Calculated properties

hexagonal FeTe, relaxed from Pnma; DFT (LDA); mean density of states in a window of roughly ±0.4 eV centred on EF: 0.992 states/eV per atom; spin polarization near EF: -20.53 %; maximum site-projected spin moment: 1.291 μ_B [lab value: FeTe (P4/nmm): ordered moment = 2.3 μB (for Fe, approximate)]
TiTaWVC₂ [No. 6]; DFT-PBEsol; mean density of states in a window of roughly ±0.4 eV centred on EF: 0.485 states/eV per atom
TaTiN₂ [No. 174]; DFT-PBEsol; mean density of states in a window of roughly ±0.4 eV centred on EF: 0.351 states/eV per atom
WMo₂ReS₈ [No. 25], -0.75% uniaxial deformation along [001]; optB88-vdW (remark: doubtful: the average over energy may be far from the value at the Fermi level itself, and can even change the other way); mean density of states in a window of roughly ±0.4 eV centred on EF: 0.240 states/eV per atom
Zr2WMo3N6 [P3m1]; DFT-PBEsol; mean density of states in a window of roughly ±0.4 eV centred on EF: 0.374 states/eV per atom
WRe2SnTe8 [Pm], at 6 GPa; DFT (LDA); mean density of states in a window of roughly ±0.4 eV centred on EF: 0.538 states/eV per atom
WVO₄ [No. 14]; LAK; mean density of states in a window of roughly ±0.4 eV centred on EF: 0.210 states/eV per atom; spin polarization near EF: 84.60 %; maximum site-projected spin moment: 1.998 μ_B
ordered Hf₀.₂₅Ti₀.₇₅Si [No. 11], -0.75% uniaxial deformation along [100]; DFT-PBEsol; mean density of states in a window of roughly ±0.4 eV centred on EF: 0.390 states/eV per atom
TaWMo₂Se₈ [No. 187], (0001) in-plane biaxial strain of -2.4%; DFT (LDA); mean density of states in a window of roughly ±0.4 eV centred on EF: 0.228 states/eV per atom
Li₂NbSe₂ [No. 115], P4̄m2 site ordering, fraction of unlike pairs = 33%; DFT-r2SCAN; mean density of states in a window of roughly ±0.4 eV centred on EF: 0.740 states/eV per atom; energy relative to the P4̄m2 ordering with 67% unlike pairs: 15.78 meV per atom
GaSb [Pa-3], at 2 GPa; DFT-r2SCAN; mean density of states in a window of roughly ±0.4 eV centred on EF: 0.110 states/eV per atom; H − HWZ: 85.29 meV per atom
B₂NSb [No. 38]; rVV10 (remark: doubtful); mean density of states in a window of roughly ±0.4 eV centred on EF: 0.282 states/eV per atom
TaCo3 [R-3m], +4.5% uniaxial strain along [0001]; WC; mean density of states in a window of roughly ±0.4 eV centred on EF: 1.196 states/eV per atom
FeTeO₄ [No. 65]; DFT-r2SCAN (remark: not the ground state; doubtful); mean density of states in a window of roughly ±0.4 eV centred on EF: 0.283 states/eV per atom; spin polarization near EF: -67.44 %
Sb₄Ga₃BN₈ [No. 6]; RPBE; mean density of states in a window of roughly ±0.4 eV centred on EF: 0.200 states/eV per atom
Mo4AlS8 [F-43m]; DFT-PBEsol; mean density of states in a window of roughly ±0.4 eV centred on EF: 0.521 states/eV per atom; spin polarization near EF: -5.35 %; maximum site-projected spin moment: 0.106 μ_B